Calculations on the (100) surface plane of strontium hafnium zirconium oxide Sr2HfZrO6 (I4/m) (5.8 Å thick film) with GGA-PBE yield a surface energy of 0.95 J/m^2.

With CHGNet 0.3.0 (machine-learned potential), we obtain for the (11-20) surface plane of intermetallic AlCo (P-6m2) (8.1 Å thick film) a surface energy of 1.57 J/m^2.